Calculated properties

Oxygen in an interstitial position in alpha-germanium monoselenide was studied in DD-RSH-CAM, where its distance from the O atom to its nearest neighbour, Ge (charge 0) equals 1.73 Å and its distance from the O atom to its nearest neighbour, Ge (charge -2) equals 1.88 Å.